First-principles data

crystal; symmetry; system; functional; remark; result
Rh(CO)2/Rh(100); -; -; rev-vdW-DF2; -; "shortest Rh(adsorbate)–Rh(surface) bond length 2.60 Å; minimum adsorbate–surface C–Rh distance 1.98 Å; Rh–C bond distance in the adsorbate 2.03 Å; C–O bond distance in the adsorbate 1.18 Å"
polar orthorhombic (Pca21) ZrO2 with La on 6.25% of the cation sites and F on 3.12% of the anion sites; -; stress-free, one quasi-random Zr30La2O62F2 cell, uniform polarization reversal through the tetragonal structure; DFT (PBEsol); not checked against measurements; "polarization switching barrier 35.8 meV per formula unit; energy of the switched state referenced to the as-built state, dopants staying on the same sites 12.0 meV per formula unit; spontaneous polarisation along c, taken as half the switched charge 48.2 μC cm⁻²"
gaseous Ga(acac); -; name: (acetylacetonato)gallium; binary-encounter-Bethe (BEB) theory on G0W0 levels//ωB97X-D3(BJ); not checked against measurements; "total ionization cross section at an incident electron energy of 10 eV 0.429 Å²; total ionization cross section at an incident electron energy of 12 eV 1.28 Å²; total ionization cross section at an incident electron energy of 15 eV 2.96 Å²; total ionization cross section at an incident electron energy of 20 eV 6.85 Å²; total ionization cross section at an incident electron energy of 30 eV 12.6 Å²; total ionization cross section at an incident electron energy of 50 eV 17.5 Å²"
aqueous [Ge(C3H2O4)2(OH)(H2O)]⁻; -; "octahedral, singlet, ligand bound by 4 carboxyl O; ligand, in any protonation state: malonate"; ωB97M-V/SMD//B3LYP-D4 with no outer waters; -; "intrinsic atomic orbital (IAO) charge of the Ge atom 1.70 e; mean intrinsic atomic orbital charge per malonate ligand -1.22 e; IAO partial charge of the OH ligand -0.49 e; net IAO charge on the coordinated water molecule 0.24 e; most positive H atomic charge (IAO) 0.450 e"
near-interfacial V_O defect containing 2 added H atoms, m-HfO2(001) on a-SiO2; -; 6.2 Å into the amorphous SiO2 from interface 1; TASK; "one site in one model; a metastable level in HSE06; its depth differs with its charge; the same calculation in HSE06 missed its lab check"; (+2/+1) charge transition level above the VBM of monoclinic HfO2 3.50 eV
(CH3)2NNH2* dissociation to CH3N(CH2)NH2* and H* on the Mo(110) surface at a Cp precoverage of 2.3 nm⁻²; -; 1.75 nm² cell; rev-vdW-DF2; "this method missed its lab check on clean surfaces' barriers; any barrier to entering the layer is left out"; saddle-point energy with respect to the gaseous reactant -0.72 eV
diamond-cubic Ge; Fd-3m; Bi on Ge's site next to interstitial H, at the measured lattice, charge 0, C3v symmetry; DFT (r2SCAN); the cell may be too small; "bond length r(H–Ge) at the defect centre (64-site cell, one-point Brillouin-zone sampling) 1.577 Å; total spin moment m_spin 0 μB"
an O vacancy near the interface of HfO2 on GaAs(110); -; 2.0 Å into the amorphous HfO2 from interface 1, the upper (110) face of GaAs against HfO2, at a site bonded to 3 Hf; TASK; "one site in one model; a metastable level in HSE06; the same calculation in HSE06 missed its lab check"; Fermi level position above the GaAs VBM where the stable charge state changes between -1 and -2 0.89 eV